- Ga8BiAs6N [F-43m]: r²SCAN shear modulus 36 GPa, Young's modulus 93 GPa